crystal	space group	case	method	mean isomer shift δ with respect to InSb [mm/s]
RuCuSb₆ (ruthenium copper antimonide)	C2/m	121Sb nuclear gamma resonance (NGR) spectrum	r2SCAN+rVV10	-1.05